Calculated properties

## gaseous Fe(CO)4(NH3)⁺, doublet, cation of: amminetetracarbonyliron
ωB97X-D3(BJ) results
largest C-Fe-N angle: 164 degrees